| formula | symmetry | case | theory | result |
|---|---|---|---|---|
| TaNiB | Cmcm | - | r²SCAN | shear modulus 165 GPa; Young's modulus 411 GPa |
| rutile SnO2 | P42/mnm | - | r2SCAN+rVV10 | magnetic moment 0.00 μB per atom |
| PdPt4 (110) surface | I4/m, tetragonal | - | r²SCAN | work function 5.04 eV |
| Cu3POSe3 | Cm, monoclinic | - | an optimally tuned hybrid with spin-orbit coupling | theoretical band gap 1.60 eV |
| TaMnSi | P-62m, hexagonal | - | r²SCAN | volume 14.0 Å³ per atom |
| In2S5 | P21/c, monoclinic | - | r²SCAN | density 3.24 g/cm³; energy above competing phases 150 meV/atom; cohesive energy 3.19 eV/atom |
| Ta2Nb3C4 | C2/m, monoclinic | dilute Tc solute | r²SCAN | heat of solution of Tc on Ta's site 0.83 eV; heat of solution of Tc on Ta's site at saturation 1.32 eV; change of volume by one atom of Tc on Ta's site -2.1 Å³ |
| Y3Tl | Pm-3m | (211) surface | r²SCAN | surface energy 1.08 J/m² |
| thortveitite-type Sc2Si2O7 (110) surface | - | - | r²SCAN | semilocal electron affinity 2.95 eV; semilocal ionisation energy 7.90 eV |
| Ag2CdSnTeSe3 | Cm | temperature: 300 | a constant relaxation time in r2SCAN with spin-orbit coupling | Seebeck coefficient without doping at 300 K -93 μV/K |
| AsSe2 | C2, monoclinic | - | r2SCAN+rVV10 | volume 26.5 Å³ per atom |
| TiSn2O6 | P42/mnm, tetragonal | - | r2SCAN+U | shear modulus 105 GPa; Young's modulus 271 GPa |